Calculated properties

At the LDA level, a (100)-oriented anatase TiO₂/ZrO₂ superlattice (2 and 1 cation planes in turn, stress-free, space group C2/m, the ideal anatase cell's axes) (remark: not checked against measurements) shows an a of 3.820 Å, a length of lattice vector b of 3.811 Å, a unit-cell edge length c of 9.879 Å, a V/Z of 35.95 Å3 and a max(abs(α − 90°), abs(β − 90°), abs(γ − 90°)) of 0.9 degrees. At the ωB97M-V//r2SCAN+rVV10 level, N,N'-dimethyl-2,4-pentanediimine (enamine) adsorbed on α-cristobalite SiO2(101) with 4.9 single silanols per nm² (molecularly adsorbed at 0.61 per nm²) (remark: the same calculation in r2SCAN+rVV10 missed its lab check; at best metastable, as a reacted form is lower in r2SCAN+rVV10) shows an adsorption energy (negative if bound) of -1.15 eV. At the harmonic transition-state theory on r2SCAN+rVV10//rev-vdW-DF2 level, the splitting of surface-bound HI into adsorbed hydrogen and iodine atoms on Co/Si-terminated CoSi(100) (remark: the same calculation in rev-vdW-DF2 missed its lab check on barriers; the saddle is mainly another motion than the bond's breaking; the slab's lower magnetic state isn't used) shows a log10 k_fwd (s⁻¹) at 200 °C of 11.4, a log10 k_fwd (s⁻¹) at 300 °C of 11.5, a log10 k_fwd (s⁻¹) at 400 °C of 11.6, a log10 of the reverse reaction rate per site in s⁻¹ at unit coverages and 300 °C of 2.3 and a common logarithm of the reaction probability per molecule striking the surface from the gas at 300 °C of 0.0. According to ωB97M-V/SMD//B3LYP-D4 with no outer waters, the aqueous conversion of [MgF(OH)(H2O)4] (distorted octahedral, singlet) to [MgF(OH)(H2O)2] (tetrahedral, singlet) (H₂O(l) used to balance the equation) (remark: not checked against measurements) has a standard ΔG at 25 °C of -3.6 kJ/mol. According to RPBE//r2SCAN+rVV10, the etch reaction LaCl3(s) + pyridine(g) → LaCl3(py)(g) (py = pyridine) of LaCl₃ in its bulk form (P63/m) (remark: only r2SCAN+rVV10 has a lab check's verdict) has a net reaction energy per atom removed of 0.47 eV. According to LDA, wurtzite-structure Al₀.₆₇Sc₀.₃₃N with 8.33% of its cation sites occupied by Y (ε = +3% (biaxial), (0001) film, Al₂₈Sc₁₆Y₄N₄₈ SQS supercell, collective wurtzite-to-wurtzite inversion via the layered-hexagonal geometry) has a P_s along c (ΔP/2) of 67.8 μC/cm². According to r2SCAN with semicore states, an O atom (bonded to 3 In and 1 Ga at 1.93 to 2.29 Å) (the higher in coupling of 2 such) in amorphous In-Ga oxide (In:Ga = 2:1) (defect-free, quenched sample 2) (remark: such values missed their lab check; a learned potential made the glass) has an electric quadrupole coupling constant C_Q of the O-17 nucleus of 1.89 MHz. According to PBEsol, Mg-doped rutile TiO₂ with 1 Mg replacing Ti and 1 O vacancy per 8 formula units (lowest-energy arrangement identified, coherent (110) epitaxial film on IrO₂, Cm, a ≤ b in the ideal rutile setting, single-domain constant-strain response at 0 K) (remark: the same calculation in r2SCAN+rVV10 missed its lab check; functionals disagree on whether it's polar; for one orientation of the dopants; the cell is polar, so this may be a frozen ferroelectric's response; its symmetry isn't settled; r2SCAN+rVV10 missed a lab check of how strain shifts anatase's soft mode; undoped rutile TiO2 comes out much too soft) has an induced OOP polarization at 1 MV/cm (dielectrically softer sense) of 6.65 μC/cm² and an energy stored per unit volume at a through-thickness field of 1 MV/cm of the softer polarity of 3.35 J/cm³. According to r2SCAN, F_i in a-Ga-Zn-O (Ga:Zn = 1:1) (defect charge -1, fluoride anion with Zn–F bonds of 1.95 Å, 1.97 Å and 2.43 Å) (remark: a learned potential made the glass) has a largest harmonic vibrational wavenumber with only the defect atoms free to move of 466 cm⁻¹ and a net charge on that F (Bader partitioning) of -0.79 e. At the HSE06 on r2SCAN geometries level, an In atom (bonded to 6 O; 2.60 Å from the defect) at an O vacancy holding two H (charge +2; as one H on metal and a hydroxyl; the missing O was bonded to 2 Ga and 1 Zn; nearest metals Ga at 1.8 Å, Ga at 1.9 Å, Zn at 2.5 Å, Zn at 3.9 Å and Ga at 3.9 Å) in amorphous form of InGaZnO₄ (remark: such values missed their lab check, which had only other elements; a learned potential made the glass) shows a C_Q (e²qQ/h) of ¹¹⁵In of -188 MHz. According to r2SCAN-D4//ωB97X-D3(BJ), the gas-phase dissociative electron attachment e⁻ + HCOOH → HOCH + O⁻ (parent molecule: formic acid) (remark: not checked against measurements) has a thermochemical threshold E_th(0 K) of 6.28 eV. At the HSE06 level, H in an interstitial position complexed with Si substituting for Hf in m-HfO₂ (charge 0, spin 1/2, about C1 symmetry, nucleus: Si with 3 O at 1.64 to 1.67 Å, part of the defect and with the most spin) (remark: this charge is never the stable one; the isotropic part lacks core polarization) shows an isotropic part of the ²⁹Si hyperfine tensor of -1104 MHz and an axial spin-dipolar term b of the ²⁹Si A-tensor (A∥ = a_iso + 2b) of -56.2 MHz. At the RPBE//r2SCAN+rVV10 level, the reaction Zr(NMe2)4 → C8H23N4Zr* + H* (by C-H scission; Zr(NMe2)4 = tetrakis(dimethylamido)zirconium) on Cu (111), bare (0.88 nm² surface unit cell) (remark: not checked against measurements) shows an adsorbed-product state energy with respect to the isolated reactants (with annealing of the surface) of 1.88 eV. At the r2SCAN level, an Al-site vacancy complexed with F substituting for O in corundum (Al₂O₃) (lowest-energy structure taken separately for each charge) (remark: not checked against measurements) shows a minimum principal component of the elastic dipole tensor, charge state -2, Fermi level at the valence band maximum (positive for expansion) of 0.7 eV, a middle eigenvalue of the elastic dipole tensor, charge state -2, E_F at the valence band maximum (positive for lattice expansion) of 9.5 eV and a largest principal elastic dipole component, q = -2, Fermi level referenced to and set at the VBM (positive sign for lattice dilation) of 11.0 eV. At the r2SCAN+rVV10 level, the reaction SiH3CH3(g) → SiH2CH3* + H* (dissociative adsorption) at the two atoms of one dimer (bare Si and bare Si) on adsorbate-free Si(001)-(2×1) with one Ga atom immediately below the reaction site (surface cell area 2.36 nm²) shows a d(Si–Si) at the TS (bond formed) of 2.79 Å, a R(H-Si) in the transition-state geometry, new bond of 1.57 Å, a d(Si–H) at the TS (bond cleaved) of 1.78 Å and a lower bound on the imaginary mode frequency at the first-order saddle point of 170 cm⁻¹. At the rev-vdW-DF2 level, the reaction CH3C(O)2CHC(CH3)O* → acac* + O* on Ir(211) (acac: acetylacetonate) (remark: this method missed its lab check) shows an activation barrier relative to the adsorbed reactant of 0.28 eV.